hybrid DFT (HSE06) predicts that a defect pair of a Cl-on-O substitution and a Ta-on-Zr substitution in monoclinic zirconium(IV) oxide (charge -1, spin 1/2, on the O site with 3 Zr at a mean 2.09 Å, about C1 symmetry, nucleus: O with 2 Zr at 2.06 to 2.13 Å and 1 Ta at 2.09 Å, 2.09 Å from the atom with the most spin) (remark: this charge is never the stable one; the sign means little, as η is near 1) has an e²qQ/h for ¹⁷O of -1.58 MHz and an asymmetry parameter η of 0.92.
DD-PBE0 on HSE06 geometries predicts that a defect pair of a Mg-on-Si substitution and antisite Si on the N sublattice in beta-trisilicon tetranitride (charge -2, spin 1/2, on the N site with 3 Si at a mean 1.74 Å, about Cs symmetry, nucleus: Si with 3 N at 1.76 to 1.78 Å and 1 Si at 2.21 Å, 2.21 Å from the atom with the most spin, mean of 2 alike) (remark: the isotropic part lacks core polarization) has a ²⁹Si isotropic hf coupling (A_xx + A_yy + A_zz)/3 of 22.2 MHz and an axial spin-dipolar term b of the ²⁹Si A-tensor (A∥ = a_iso + 2b) of -2.55 MHz.
LAK ΔSCF on r2SCAN geometries predicts that a Zn atom (with a share of the trapped electrons; neighbours O at 1.94, 2.02 and 2.04 Å; nearest metal Zn at 2.69 Å; 1.44 Å from the defect) at an O vacancy with one H 3.0 Å away (charge -1; as H on metal; the missing O was bonded to 1 In and 3 Zn; the metals nearest to the vacant site are Zn at 1.4 Å, Zn at 1.5 Å, In at 2.1 Å, Zn at 2.5 Å and Zn at 3.2 Å) in a-InZnO (In:Zn = 1:3) (remark: not checked against measurements; a learned potential made the glass; it may ionize in a larger cell; metals trap two of the electrons, and in HSE06 such forms are almost never as stable as charge +1; without the cell's charged background, about 0.2 eV higher per unit of positive charge) has an E_B(Zn 2p) − ⟨E_B(Zn 2p, defect-free film)⟩ of -0.12 eV.
rev-vdW-DF2 predicts that HCO adsorbed on Mo(110) precovered with 6.2 I per nm² (1.12 nm² cell) has an adsorbate net charge from Bader charge analysis of -1.20 e, a change in work function due to adsorption of 0.01 eV and a highest harmonic vibrational frequency of the adsorbate of 2932 cm^-1.
HSE06 on r2SCAN geometries gives an In atom (neighbours O at 2.09, 2.16, 2.16, 2.31 and 2.57 Å; nearest metal Ga at 3.18 Å; 2.05 Å from the defect) with the most spin in its sphere at an O vacancy with one H 3.6 Å away (charge 0; as H on metal; the missing O was bonded to 1 In, 1 Ga and 2 Zn; the metals nearest to the vacant site are In at 2.0 Å, In at 2.0 Å, Zn at 2.1 Å, Ga at 2.6 Å and Zn at 3.3 Å) in amorphous In-Ga-Zn oxide (In:Ga:Zn = 1:1:2) (remark: not checked against measurements; a learned potential made the glass; it may ionize in a larger cell; this method's Ga and In couplings were 30 to 70% too small in two measured radicals; the isotropic part lacks core polarization; this form is never the stable one in HSE06) a ¹¹⁵In hyperfine tensor average (A_xx + A_yy + A_zz)/3 of 2199 MHz, a principal value of A(¹¹⁵In) with the smallest magnitude of 2145 MHz, a ¹¹⁵In hyperfine coupling tensor principal component (intermediate in magnitude) of 2149 MHz and a principal value of A(¹¹⁵In) with the largest magnitude of 2304 MHz.
hybrid DFT (HSE06) predicts that a Si atom (bonded to 3 Si at 2.34 to 2.51 Å; 2.2 Å from the defect's centre; 3.2 Å into the Si0.75Ge0.25 from the Si0.75Ge0.25/SiO2 interface at the channel's upper face) at a Si vacancy (charge 0; 1.7 Å into the Si0.75Ge0.25 from the Si0.75Ge0.25/SiO2 interface at the channel's upper face) in a stack of HfO2/SiO2 on Si0.75Ge0.25(001) strained to Si (remark: one small model of the interface; the alloy is an ordered stand-in; atoms move off their sites) has a Si IAO charge (ground state) of 0.01 e.
rev-vdW-DF2 predicts that the band of the Si-O stretch of OH bonded to Si (mixed with the bend of OH bonded to Si; motion of the slab's own bonds; the lower in wavenumber of 2 such; one mode per cell) at the reacting site before the step O-H* + (O)2MoCl3* → (O)3MoCl2* + HCl (earlier: MoCl5 binds at O-H and loses Cl as HCl, then the grafted group loses Cl as HCl to another O-H) on amorphous SiO2 with 4.1 OH per nm² (1.5 nm² cell) (remark: not checked against measurements; one small patch, and a learned potential made the glass) has an I_IR per cell (E ⊥ surface) of 4.4 km/mol.
hybrid DFT (HSE06) predicts that V,N-codoped t-HfO2 (P42/nmc) with 12.5% V on the cation sublattice and 6.25% N on the anion sublattice (fully relaxed, single Hf28V4O60N4 SQS) (remark: not checked against measurements; the tetragonal cell is distorted, and is tetragonal only on average) has a mean electronic dielectric constant of 4.72.
DFT (r2SCAN) gives a Zn atom (bonded to 4 O; 3.88 Å from the defect) at an O vacancy (charge +2; the missing O was bonded to 4 Zn; nearest metals Zn at 1.9 Å, Zn at 2.0 Å, Zn at 2.2 Å, Zn at 2.5 Å and Zn at 3.4 Å) in amorphous In-Ga-Zn-O (In:Ga:Zn = 1:1:4) (remark: such values missed their lab check; a learned potential made the glass; includes a lasting rearrangement of the glass) a ⁶⁷Zn quadrupole coupling constant (C_Q) of 31.3 MHz and an electric field gradient asymmetry parameter of 0.40.
B3LYP-D4/C-PCM gives the fourth transition state in the aqueous cleavage of the Si-N bond of SiF2-NH in the ring SiF2NH(SiH2NH)3 (a cluster model of silicon nitride) by water (3 further explicit waters, in pure water, associative path; at this point: Si-N breaks) a Si(central)–N(leaving) bond length of 2.459 angstrom and an imaginary-mode frequency ν_i (magnitude) of 140 cm^-1.
RPBE gives zinc telluride (ZnTe) [F-43m] (tensile axis ∥ [100], all other σ_ij = 0) (remark: the same calculation in r2SCAN missed its lab check; in r2SCAN an instability sets in before the peak) an ideal tensile strength (first maximum of the true stress) of 12.9 GPa.
DFT (r2SCAN) predicts that interfacial Si in the Cu(111)/TaN(111) coincidence cell (rocksalt TaN terminated by Ta) (one impurity atom per 0.72 nm², near-coincidence match of 13:9 surface cells, in-plane rotation 13.9°, misfit accommodated by straining TaN -2.3% and -2.3%) (remark: not checked against measurements; an idealized interface, with no sites tried inside the TaN; the partner has distorted; the conductor would break within itself first) has a free-surface segregation energy of a solute from a substitutional site in bulk Cu to the TaN fracture surface (negative if bound) of -0.54 eV.
HSE06-D3(BJ)//r2SCAN+rVV10 gives the reaction MeOH → OMe* + H* (dissociative adsorption) on bare (-111) surface of monoclinic HfO2 (A_cell = 1.31 nm²) a calculated E_gap (thin slab, incl. surface states, before reaction) of 5.62 eV, an E_HOMO − E_vac of the slab before the reaction step of -7.55 eV, a lowest unoccupied orbital energy of the unreacted slab on the vacuum scale of -1.94 eV, a calculated HOMO–LUMO gap of the thin slab at the TS (including surface states) of 5.62 eV and a calculated gap between the highest occupied and lowest unoccupied levels of the thin slab bearing the adsorbed products (surface states included) of 5.44 eV.
r2SCAN-D4//ωB97X-D3(BJ) predicts that the gas-phase oxidative addition Rh(EtCp)(CO) + HF → RhH(EtCp)F(CO) (remark: the same calculation in ωB97M-V missed its lab check on activation energies) has an enthalpy of the singlet transition state relative to the separated reactants at 298 K of -21.6 kJ/mol.
RPBE predicts that chlorine diffusion in the W lattice (remark: the same calculation in r2SCAN missed its lab check) has an energy penalty for substitutional occupancy by Cl relative to its most stable state there of 0.00 eV, an energy of the Cl_W–V_W pair relative to the most stable Cl state there of 1.65 eV and a relative energy of the Cl interstitial or interstitialcy, referenced to the most stable Cl state there of 3.78 eV.
r2SCAN ΔSCF on r2SCAN+rVV10 geometries predicts that a surface O atom (bonded to H and 2 Zn; 0.1 Å above the adsorbate-free surface's top heavy atom; one of 2 alike) beside the adsorbed product of the step O-H* + Sn(tBu)(NMe2)3 → O-Sn(tBu)(NMe2)2* + HNMe2 on hydroxylated (0001) surface of wurtzite ZnO with 5.6 bridging OH groups per nm² (surface concentration Γ = 0.92 nm⁻²) (remark: its lab check passed, but had no case like this; the slab has an unscreened polarization field; the product may have lower forms) has a final-state contribution to the O 1s core-level shift relative to the substrate peak of 0.93 eV.
DFT (r2SCAN) predicts that C on Al's site next to Cl on O's site in alpha-Al2O3 [R-3c] (charge 0, atom: C with 2 O at 1.39 to 1.41 Å, 1 Cl at 2.01 Å and 1 Al at 2.17 Å, part of the defect) has a QTAIM atomic charge of C in the ground state of 0.90 e.
ωB97X-D3(BJ) predicts that the TS for the homogeneous vapor-phase exchange of ligands that converts SiHBr3 and SiH4 into SiH2Br2 and SiH3Br (reaction path with spin multiplicity 1) has a breaking silicon–bromine bond distance of 2.56 angstrom, a Mayer bond order (MBO) of the Si–Br bond being broken of 0.61, a breaking silicon–hydrogen bond distance of 1.66 angstrom, a Mayer bond order (MBO) of the Si–H bond being broken of 0.41, a Si···H separation in the nascent bond of 1.57 angstrom and a Mayer bond index for the forming Si-H bond of 0.52.
DFT (r2SCAN) predicts that an In atom (bonded to 4 O; to 5 O without the defect; 3.87 Å from the defect) at an O vacancy (charge +2; the missing O was bonded to 1 In and 2 Ga; nearest metals Ga at 2.1 Å, In at 2.3 Å, Ga at 2.4 Å, Ga at 3.0 Å and In at 3.5 Å) in a-InGaO (In:Ga = 1:1) (remark: not checked against measurements; a learned potential made the glass; without the cell's charged background, about 0.2 eV higher per unit of positive charge; with the core hole its sign may differ) has a ΔE_B(In 1s, initial state) with respect to the pristine-film In average of 0.23 eV and an initial-state In 1s core-level shift (CLS) from the same atom's binding energy in the pristine structure of 0.07 eV.
r2SCAN ΔSCF on r2SCAN+rVV10 geometries gives a surface Si atom (bonded to F and 2 Si, and to O of the adsorbate; 1.4 Å below the adsorbate-free surface's top heavy atom) beside reacted hexafluoroacetylacetone (enol) (inserted into a surface Si-Si bond) on Si(100)-(2×1), with one F on each dimer atom (coverage 0.85 per nm²) (remark: its lab check passed, but had no case like this; other products may be lower) an E_B(Si 2p3/2) (adsorbate-free surface E_vac = 0, calibrated to one experimental line) of 107.63 eV, a Si 2p3/2 BE shift from the substrate signal of 2.08 eV, a Si 2p3/2 CLS in the initial-state approximation, relative to the substrate peak of 1.26 eV and a final-state contribution to the Si 2p3/2 core-level shift relative to the substrate peak of 0.82 eV.
RPBE//rev-vdW-DF2 predicts that the reaction Al(N(CH3)2)2Br* → Al(N(CH3)2)2* + Br* on Al-terminated D023-ZrAl3(110) (remark: this method puts whole depositions too far uphill) has a reaction energy with each species adsorbed separately of -0.20 eV.
optB86b-vdW on r2SCAN geometries predicts that Bi on Al's site in Al [Fm-3m] (remark: not checked against measurements) has a solution energy of Bi relative to bulk Bi of 1.76 eV.
r2SCAN molecular dynamics gives the recoil ejection of Ge from the surface of Cl-terminated Ge(100)-(2×1) (one Cl per dimer atom) (kick along the outward normal to Ge, 4 Ge-Ge bonds to the surface, 3.28 Å below the highest atom, 1.28 nm² cell at 0 K, one trajectory at 10.42 eV recoil) a normal kinetic energy of the Ge atom at 9.99 fs of 9.19 eV, a normal kinetic energy of the Ge atom at 21.59 fs of 6.81 eV, a normal kinetic energy of the Ge atom at 34.85 fs of 5.20 eV, a normal kinetic energy of the Ge atom at 49.47 fs of 3.98 eV, a normal kinetic energy of the Ge atom at 65.48 fs of 3.26 eV and a normal kinetic energy of the Ge atom at 82.36 fs of 2.84 eV.
rev-vdW-DF2 gives the reaction Ni(EtCp)2(g) + SiH3CH3(g) → NiSi(s) + 2 cyclo[C(CHCH3)CHCHCHCH](g) + 1/2 C2H4(g) + 3 H2(g) (remark: this method missed its lab check, putting depositions too far uphill) a ΔE_rxn (electronic) of 1.16 eV, a Gibbs free energy change at 200 °C for gaseous reactants and products each at 1 bar of -1.43 eV, a Gibbs free energy change at 300 °C for gaseous reactants and products each at 1 bar of -1.87 eV and a Gibbs free energy change at 400 °C for gaseous reactants and products each at 1 bar of -2.32 eV.
HSE06 + a hydrogenic model with r2SCAN's band mass gives an I-on-S substitution in zinc-blende ZnS (remark: the host's gap may be too narrow; this method missed its lab check) a transition level ε(0/1+) measured from the VBM of 3.34 eV and a transition level ε(0/1+) measured down from the CBM of 0.04 eV. In experiments on ZnS (phase not stated), the defect level below the conduction band is 140 meV (for I, donor).
RPBE//r2SCAN+rVV10 gives the reaction Zr(OiPr)3* + F* + iPrOH(g) → Zr(OiPr)4* + HF(g) at the added Zr atom (originally bonded to 6 F) on β-ZrF4(100) with one added ZrF4 unit (1.54 nm² slab cell) (remark: not checked against measurements; a state may be metastable) a reaction energy of the ligand uptake step of 0.44 eV.
DFT (r2SCAN) predicts that a defect pair of a B-on-Si substitution and antisite C on the Si sublattice in beta-carborundum (3C polytype, charge 0, Cs symmetry, local vibrational mode: the 6th highest of 6, mostly of atoms other than the defect's C and B, in a phonon gap) has a fraction of the mode's kinetic energy on one C atom 1.69 Å from the defect C atom of 0.56, a KE(defect C)/KE(mode) of 0.07, an E_kin(atom)/E_kin(mode) for C at 1.68 Å from the defect's C (higher ratio of 2 such atoms) of 0.06 and a kinetic energy distribution (KED) fraction of the mode for C at 1.68 Å from the defect C (lower-share atom of 2) of 0.03.
a mean-field microkinetic model on r2SCAN+rVV10//rev-vdW-DF2 (worse than guessing on published processes) predicts that the thermal ALD recipe for NiAl on aluminum-terminated NiAl(100) with Ni(iPr-dad)2 dosed before Al(CH3)3 (doses: 10 Pa for 2 s then 100 Pa for 10 s, with 5 s purges, iPr-dad: 1,4-diisopropyl-1,4-diazabutadiene) (remark: this model missed its lab check; the model has no sink for the precursor's carbon, so any that stays limits growth; no growth of NiAl, with solid C favoured; that may be false, as this functional puts deposition too far uphill; the co-reactant alone keeps depositing its own metal) has a net Al GPC at 300 °C of 0.78 atoms/nm² and a net Ni GPC at 300 °C of 0.00 atoms/nm².
optB88-vdW//rev-vdW-DF2 gives AlH(N(CH3)2) adsorbed on Al/Ru-terminated RuAl(110) (remark: the same calculation in rev-vdW-DF2 missed its lab check) a formation energy referenced to solid Al and gas-phase CH4, NH3 and H2 of -0.85 eV.
PBE0-D3(BJ)/SMD//B3LYP-D4 with 12 explicit outer waters predicts that [VO2(OH)2]⁻ + C6H6O2 = [VO(C6H4O2)(OH)2]⁻ + H2O (aqueous) (ligand, in any protonation state: catecholate) (remark: not checked against measurements, and ωB97M-V/SMD's mean absolute error on binding constants is 2.5 log units) has a common logarithm of the reaction equilibrium constant at 25 °C of -1.3.
DFT (r2SCAN) predicts that a defect pair of a B vacancy and a H interstitial in c-boron nitride (charge -1, C1 but nearly C3v symmetry, local vibrational mode: the 2nd highest of 2, a bend or wag of H across its bond to N) (remark: may lie within the host's longitudinal optical band) has a harmonic vibrational wavenumber of 1357 cm^-1.
DFT (r2SCAN) predicts that a Sr-on-Zr substitution in zircon-type ZrSiO4 has a shortest Sr–O separation, defect charge 0 of 2.25 angstrom, a Sr off-site displacement, q = 0 of 0.20 angstrom, a shortest Sr–O separation, defect charge -1 of 2.26 angstrom and a Sr off-site displacement, q = -1 of 0.07 angstrom.